DFT results

B1 MnO (start: HSE06) was studied in DFT (HSE06), where its band gap of the HSE06 run from which G0W0 starts equals 2.89 eV.
BaEuNb2O6 (No. 123) was studied in r2SCAN (remark: the magnetic order is undecided), where its largest atomic moment equals 6.82 μB, its magnetisation equals 0.58 T, its size of the spin polarisation at Fermi level equals 3 % and its lead of parallel spins over the best other order equals 4 meV per magnetic atom.
Within r2SCAN+rVV10, LuRh(BO3)2 (No. 148) is found to have a volume of 10.1 Å³/atom.
cubic perovskite TlMnCl3 (No. 221) (element: Mn) was studied in PBEsol+U+V, where its mean U by linear response equals 5.98 eV, its mean V to the ligands by linear response equals 0.41 eV and its d share of the valence-band top by PBEsol+U+V equals 11 %.
monticellite (CaMgSiO4) (Pnma) was studied in an optimally tuned hybrid, where its calculated band gap equals 8.36 eV.
Within r2SCAN+rVV10, Nb5Se4 (I4/m) is found to have a net moment of 0.00 μB/atom.
Within PBE, La2NiZn5 (No. 11) is found to have a net moment of 0.00 μB/atom.
EuZn (Pm-3m) was studied in r2SCAN, where its shear modulus equals 26.6 GPa and its Young's modulus equals 65 GPa.
Within r2SCAN+rVV10, CoPSe (No. 31) is found to have a net moment of 0.00 μB/atom.
Within r2SCANh, La2AlO3N (No. 63) (spin polarization neglected) is found to have a calculated band gap of 1.85 eV.
LiInSi2O6 (C2/c) was studied in r2SCAN, where its density equals 4.04 g/cm³, its energy above competing phases equals 0 meV/atom and its cohesive energy equals 5.69 eV/atom.
Ba2TiOF6 (Cc) was studied in PBE, where its net moment equals 0.00 μB/atom.
RbNaTl2Te4 (No. 97) was studied in HSE06, where its calculated least direct gap equals 0.86 eV.
Within r2SCAN, CsTl2AlF6 (I4/mmm) is found to have a calculated least direct gap of 4.32 eV.
ordered PbTe0.8Se0.2 (No. 139) was studied in r2SCAN+rVV10, where its density equals 8.13 g/cm³, its energy above competing phases equals 16 meV/atom and its cohesive energy equals 3.33 eV/atom.
Within r2SCAN, ZrPdSi (No. 62) is found to have a density of 7.61 g/cm³, an energy above competing phases of -110 meV/atom, a cohesive energy of 5.86 eV/atom and a states at Fermi level of 0.07 per eV per atom.
Pb4HgS5 (No. 12) was studied in r2SCAN+rVV10, where its density equals 7.61 g/cm³, its energy above competing phases equals 12 meV/atom and its cohesive energy equals 3.43 eV/atom.
Within r2SCAN, LiNi4O8 (Cm) is found to have a calculated least direct gap of 0.51 eV.
TeO2 (No. 152) was studied in HSE06, where its calculated band gap equals 3.73 eV. As measured, TeO2 (amorphous) has an optical gap of 3.37 eV.
Within r2SCAN+rVV10, CsCoMnS3 (C2221) is found to have an energy of formation of -0.96 eV/atom.
Within HSE06, MgCuAs (Pnma) is found to have a net moment of 0.00 μB/atom.
Rb2LiRhI6 (No. 225) was studied in r2SCAN, where its energy of formation equals -1.03 eV/atom.
Na4CuO4 (Cmcm) was studied in r2SCAN+rVV10, where its density equals 2.98 g/cm³ and its cohesive energy equals 3.34 eV/atom.
K2CoO3 (No. 63) was studied in r2SCAN, where its energy of formation equals -1.31 eV/atom.
Sm4Fe3GeO12 (R-3) was studied in HSE06 (remark: 4f moments left out), where its net moment equals 0.00 μB/atom.
Pa2VO6 (C2/m) was studied in r2SCAN+rVV10, where its density equals 9.17 g/cm³, its energy above competing phases equals 10 meV/atom, its cohesive energy equals 7.49 eV/atom and its states at Fermi level equals 0.32 per eV per atom.
KScIr4P4 (No. 123) was studied in r2SCAN, where its net moment equals 0.00 μB/atom.
Within HSE06, K2Ga2O(BO3)2 (No. 150) is found to have a calculated band gap of 5.66 eV.
Within HSE06, LiTlO (P4/nmm) is found to have a calculated band gap of 1.88 eV.
Within r2SCAN, NiRh3Be3 (No. 148) is found to have an energy of formation of -0.50 eV/atom.
In2AlRhS6 (No. 146) was studied in r2SCANh, where its volume equals 19.3 Å³/atom.
Within HSE06, KClF2 (No. 140) is found to have a calculated band gap of 4.97 eV.